We ran HSE06 hybrid DFT on a 2D sheet of ordered Sn0.75Ge0.25S2 (+1% uniaxial strain along a shortest lattice vector) and found that its calculated smallest valence-to-conduction band gap at the same k-point is 2.116 eV.
We ran DFT (PBEsol) on ordered Cd0.5Hg0.5Te [P3m1, No. 156] (-0.5% uniaxial strain along [11-20]) and found that its strain energy is 0.087 meV atom⁻¹ and its uniaxial stress (tension positive) is -0.172 GPa.
When a 2D sheet of Sn3PbO4 (+0.8% uniaxial strain in its plane, at right angles to a shortest lattice vector) is calculated with PET-MAD-S 1.6 (machine-learned potential), the lowest optical-branch frequency at the BZ center (negative for an imaginary mode) is 63.36 cm⁻¹.
When CdMgGa4O8 [F-43m, No. 216] is calculated with DFT (PBEsol), the formation energy from the elements is -1.98 eV per atom.
We ran PBE+D3 on Ga6Se5S [Cm, No. 8] and found that its directional harmonic mean hole mass ⟨1/m_h*⟩⁻¹ is 0.234 m_0.
When LiMg6CrO8 [P4/mmm, No. 123] is calculated with PBE+U, the atomic volume is 9.4 Å^3/atom.
We ran DFT (PBE) on a 2D sheet of manganous iodide (MnI2) (on the lattice of CrI2) and found that its total magnetic moment per atom is 1.67 μ_B/atom.
We ran r2SCAN meta-GGA on ordered Hf0.25Zr0.75Se2 [Amm2, No. 38] and found that its ρ_calc is 6.245 g/cm^3, its mean NN distance is 2.668 angstrom, its cell parameter a is 4.637 angstrom, its cell parameter along the b axis is 9.219 angstrom, its c-axis length is 13.48 angstrom and its average distance from the Se site to its 2 nearest neighbors is 2.671 angstrom.
We ran HSE06@PBE on Ga2AlP2As [P3m1, No. 156] and found that its calculated smallest valence-to-conduction band gap at the same k-point is 1.972 eV.
We ran LAK on WVF6Cl2 [Fm-3m, No. 225] and found that its total magnetic moment per atom is 0.30 μ_B/atom.
We ran DFT (PBE) on CaMgF4 [Pmn21] and found that its ρ_calc is 3.338 g/cm^3, its mean NN distance is 2.118 angstrom, its cell parameter a is 3.569 angstrom, its cell parameter along the b axis is 5.813 angstrom, its c-axis length is 6.732 angstrom and its average distance from the Ca site to its 9 nearest neighbors is 2.413 angstrom.
When Zn2PI [R3m] is calculated with PET-MAD-S 1.6+D3(BJ) (machine-learned potential), the Voigt–Reuss–Hill shear modulus is 20.06 GPa, the polycrystalline Young's modulus (Hill) is 51.09 GPa, the C11 is 102.7 GPa, the C12 is 33.37 GPa, the C13 is 10.99 GPa and the C33 is 50.64 GPa.